Computed values

crystal & space group & theory & energy of formation [eV per atom] \\
\hline
Ti₂RuIr & Fm-3m & r2SCAN & -0.87 \\
K₄YNp₃Se₈ & R-3m & r2SCAN+rVV10 & -1.87 \\
Li₂CeAlH₈ & P-1 & r2SCAN & -0.36 \\
K2Np2VS6 & C2/m & r2SCAN+rVV10 & -1.70 \\
YAg₂Zn₅ & Immm & r2SCAN & -0.16 \\
Tl3U3TcS8 & R-3m & r2SCAN+rVV10 & -1.16 \\
Ta₅Al & Cmmm & r2SCAN & -0.09 \\
LiPb2YSe4 & P2/m & r2SCAN+rVV10 & -1.26 \\